Computed values

zinc-blende Si0.5Ge0.5, V_Si defect, ordered alloy, q = +1, S = 1/2, approximately C_3v symmetry | DD-PBE0 on HSE06 geometries (remark: sensitive to the k-mesh) | net spin on all the Ge atoms: 0.69 electrons | net spin on all the Si atoms: 0.32 electrons
diamond cubic Si, Ge_Si–Zn_Si center, q = -1, S = 1/2, approximate Cs symmetry | DD-PBE0 on HSE06 geometries (remark: sensitive to the k-mesh) | net spin on all the Ge atoms: 0.26 electrons | net spin on all the Si atoms: 0.62 electrons | net spin on all the Zn atoms: 0.11 electrons
alpha-Ge, N_Ge defect, experimental lattice constants, 0 charge state, S = 1/2, approximate C_3v symmetry | DD-PBE0 on HSE06 geometries (remark: probably depends on the cell's size; sensitive to the k-mesh) | net spin on all the Ge atoms: 0.93 electrons | net spin on all the N atoms: 0.07 electrons